Computed values

Task: estimate the B2GP-PLYP-D3(BJ)//ωB97X-D3(BJ) result for the gas-phase dissociative ionization e⁻ + PH2(SiH3) → PH(SiH3)⁺ (rearranged) + H + 2 e⁻ (remark: not checked against measurements).
Answer: thermodynamic threshold (T = 0 K) 11.03 eV

Task: estimate the HISS result for a Si dangling bond (backed by three Si, a centre of the Pb family) near the interface of Si2N2O/Si(001) (0.8 Å into the Si from interface 1, total charge -1, reaction: Si-H + H in a bond of the channel → bare Si + H2) (remark: one path at one site in one model; the bonds that change differ from those named; the same calculation in HSE06 missed its lab check).
Answer: energy of the initial state relative to the neutral dangling bond alone, H2 in the gas and an electron at the conduction edge of Si 0.06 eV, energy of the transition state relative to the neutral dangling bond alone, H2 in the gas and an electron at the conduction edge of Si 1.31 eV and energy of the final state relative to the neutral dangling bond alone, H2 in the gas and an electron at the conduction edge of Si 0.88 eV

Task: estimate the DFT (PBEsol) result for the A step (close-packed, with a square microfacet) on the (111) surface of CoSi2 (fluorite structure, unreconstructed, terrace ending in a whole Si-Co-Si layer, one layer high, from the vicinal (223) surface with terraces 15.2 Å wide, second lowest-energy edge termination in PBEsol at midway chemical potentials, whose least coordinated atom is Si with 5 neighbours, stoichiometric, for the Si atom with 5 neighbours within 2.76 Å).
Answer: outward relaxation perpendicular to the vicinal surface relative to the bulk-terminated position -0.08 Å and average change from bulk in the lengths of bonds to neighboring atoms -2.3 %

Q: What does r2SCAN meta-GGA give for an O atom (bonded to 2 In and 1 Ga; to 3 In and 1 Ga without the defect; 2.19 Å from the defect) at an O vacancy (charge +2; the missing O was bonded to 2 In and 1 Ga; nearest metals In at 2.2 Å, In at 2.2 Å, Ga at 2.3 Å, Ga at 3.5 Å and Ga at 3.5 Å) in amorphous In-Ga-O with In:Ga = 1:1 (remark: not checked against measurements; a learned potential made the glass; without the cell's charged background, about 0.2 eV higher per unit of positive charge; with the core hole its sign may differ)?
A: The initial-state chemical shift of the O 1s binding energy from its mean in the defect-free film is 0.22 eV and the O 1s binding energy shift without final-state effects, relative to the same atom in the absence of the defect is 0.24 eV.

Task: estimate the HSE06 hybrid DFT result for an As dangling-bond centre with one As, one Ga and one In neighbour near the interface of Al2O3 and As-terminated In0.5Ga0.5As(001) (0.9 Å below the upper Al2O3/As-terminated In0.5Ga0.5As(001) interface (interface 1), in the In0.5Ga0.5As) (remark: one site in one model; the carrier is trapped on other atoms nearby).
Answer: net spin magnetic moment in charge state 0 1 μ_B, nearest-neighbour distance of the As atom (As–As), q = 0 2.429 Å, Q(As) from IAO analysis, charge state 0 -0.17 e and largest atomic Hirshfeld spin population, on As, charge state 0 0.56 μ_B

Task: estimate the r2SCAN+rVV10 result for polar orthorhombic (Pca21) ZrO2 with Al on 12.5% of the cation sites, Ge on 6.25% of the cation sites and compensating vacancies on 3.12% of the O sites (stress-free, one quasi-random Zr26Al4Ge2O62 cell) (remark: the polar phase is strongly distorted).
Answer: average dynamical charge of Al, Born (transverse) 3.28 e, average dynamical charge of Zr, Born (transverse) 5.23 e, average dynamical charge of Ge, Born (transverse) 4.32 e and average dynamical charge of O, Born (transverse) -2.55 e

Q: What does rev-vdW-DF2 give for SiH2N(CH3)2* → N(CH3)2* + SiH2* on the Si-terminated TiSi(210) surface (b < c < a)?
A: The N-Si bond length in the transition state (breaking bond) is 2.82 Å, the magnitude of the imaginary frequency at the transition state in the rigid-slab approximation is 75 cm-1, the net Bader charge of the adsorbate at the transition state is -0.75 e and the ΔE_ZPE‡ for the forward reaction is -0.08 eV.

Q: What does transition-state theory on HSE06-D3(BJ)//r2SCAN+rVV10 give for (benzene)(1,3-cyclohexadiene)ruthenium adsorbed on amorphous HfO2 with 6.7 OH per nm² (1.19 nm² cell) (remark: not checked against measurements; one patch of a glass that a learned potential made)?
A: The Arrhenius activation energy for molecular desorption (250 °C) is 1.41 eV, the log10 of the rate constant for non-dissociative desorption in s⁻¹ at 150 °C is 0.9, the log10 of the rate constant for non-dissociative desorption in s⁻¹ at 250 °C is 4.1, the log10 of the rate constant for non-dissociative desorption in s⁻¹ at 350 °C is 6.3 and the log10 of the rate constant for non-dissociative desorption in s⁻¹ at 450 °C is 7.8.